- wurtzite-type AlN with lutetium substituted on 33.3% of the cation sites, stress-free, one quasi-random Al32Lu16N48 cell, lowest unconstrained path found for polarization reversal in 48 formula units: r2SCAN meta-GGA (remark: not checked against measurements) energy barrier to polarisation reversal, ΔE_b 48.9 meV per formula unit
- SnO2 (P42/mnm) with S on 3.12% of the O sites (1.7×10²¹ cm⁻³), periodic array of neutral dopants, at the undoped r2SCAN lattice, site symmetry m, no spin-orbit coupling: r2SCAN meta-GGA (remark: not checked against measurements; another form is close in energy, and other methods may prefer it; the valence band edge is ill-defined) calculated average energy of the dopant-induced band in the gap above E_v 0.34 eV, calculated bottom of the impurity band in the band gap, measured from the valence band maximum 0.31 eV, calculated in-gap impurity band maximum above the valence band edge 0.39 eV, electron occupancy of the impurity band in the bandgap 100 %, dopant (S) contribution to the in-gap defect band 46 %, contribution of the atoms neighboring S to the in-gap impurity band 3 %
- COH/MoSi2(10-11) (hexagonal phase, Si termination): rev-vdW-DF2 (remark: this method missed its lab check) formation energy (gas-phase references: CH4, H2O, H2) 1.89 eV
- gas-phase ion-pair formation e⁻ + MoCp2Cl2 → MoCpCl2⁺ + Cp⁻ + e⁻: r2SCAN-D4//ωB97X-D3(BJ) (remark: not checked against measurements) thermochemical onset at 0 K 7.76 eV